First-principles data

Task: estimate the rev-vdW-DF2 result for the reaction Rh(acac)(cod)* → Rh(cyclo[CH2CH2CHCHCH2CHCHCH])(acac)* + H* on Rh(111) precovered with 7.6 O per nm² (1.57 nm² cell, acac: acetylacetonate, cod: 1,5-cyclooctadiene) (remark: this method missed its lab check on clean surfaces' barriers; the layer rearranges into a higher form than its reference, and a lower one may exist; the layer has a lower arrangement that the search missed; the search may have missed a lower arrangement of the layer).
Answer: activation energy from the adsorbed reactant 1.68 eV